Li₂CdSnS₄ (space group I-42m) was studied in DFT (r2SCAN), where its mh* (harmonic average over directions) equals 0.658 m0.
Al₅Ga₃N₈ (space group C222) (+1.5% uniaxial strain along [100], other dimensions held) was studied in mBJ (remark: doubtful), where its mh* (harmonic average over directions) equals 0.636 m0.
Within MGGAC, Rb₂PdH₆ (space group Fm-3m) (+1% biaxial strain in the (001) plane) (remark: doubtful) is found to have a mh* (harmonic average over directions) of 4.569 m0.
MgZn₄S₄Te (space group I-4m2) (on the lattice of MgCd4S4Te) was studied in DFT (r2SCAN) (remark: doubtful), where its mh* (harmonic average over directions) equals 0.581 m0.
Within DFT (LDA), AgGaTeS (space group I2₁2₁2₁) (remark: doubtful) is found to have a mh* (harmonic average over directions) of 0.152 m0.
BaSr₂CaS₄ (space group Cmmm) (-2% biaxial strain in the (001) plane) was studied in TPSS, where its mh* (harmonic average over directions) equals 0.548 m0.
MgCdZnPbS₄ (space group I-4) was studied in DFT-PBEsol, where its mh* (harmonic average over directions) equals 0.886 m0.
SrCu₆F₈ (space group R-3) was studied in DFT-PBEsol (remark: doubtful), where its mh* (harmonic average over directions) equals 5.411 m0.
CaBSbO5 (space group P3121) was studied in mTASK (remark: doubtful), where its mh* (harmonic average over directions) equals 1.611 m0.
Within PBEsol+D3(BJ), C₁₈H₁₄O₂S₂ (space group P-1) (at 4 GPa) (remark: doubtful) is found to have a mh* (harmonic average over directions) of 1.245 m0.
GaGeS₃ (space group P-31m) was studied in r²SCAN+D3(BJ), where its mh* (harmonic average over directions) equals 1.101 m0, its G_Hill equals 20.40 GPa, its E_VRH equals 52.36 GPa, its C11 equals 151.6 GPa and its C12 equals 48.73 GPa.
Within BEEF-vdW, C₅H₃Br₂N (space group Fmm2) is found to have a mh* (harmonic average over directions) of 1.873 m0.